Simulation summary

crystal	space group	theory	quadrupole splitting of ¹¹⁹Sn [mm/s]
K3NaSn3Se8	P4/nbm	r²SCAN+rVV10	1.16